Computed values

According to LDA, a neutral Ga-on-P antisite (next to 1 Ga and 3 In) in InGa2P3 (Pmn21) (24-atom cell) (remark: doubtful) has a M_tot per cell of 0.181 Bohr magnetons and a maximum atom-resolved spin moment of 0.041 Bohr magnetons.
At the optB88-vdW level, monoclinic MoLa4SeS2Te8 (Cm, monoclinic) shows a magnetization M of 0.07 μ_B/atom.